When rhombohedral Co-Cu-Al compound CoCu4Al2 in R-3m is calculated with DFT (r2SCAN) (remark: doubtful: it includes the strain energy of another functional's geometry), the formation energy is -0.1 eV per atom. We ran DFT (r2SCAN) on trigonal BAl2N2As in P3m1 and found that its formation energy is -1.0 eV per atom.